Cd3 Nb2 P3 Sb1 [R3m, rhombohedral] by PET-OMAD-S (machine-learned potential) → Debye temperature from elastic wave velocities 231.9 K
ordered Sn$_{0.25}$Si$_{0.25}$Ge$_{0.5}$ [Cm, monoclinic] by PBE → Debye temperature from elastic wave velocities 323.0 K
C1 Hf1 W1 [P3m1, trigonal] by PBE → Debye temperature from elastic wave velocities 390.3 K
Co1 Hf1 Si1 [F-43m, cubic] by PBE → Debye temperature from elastic wave velocities 309.7 K
ordered Mg$_{0.8}$Cd$_{0.2}$S [I-4m2, tetragonal] by PBEsol → Debye temperature from elastic wave velocities 305.5 K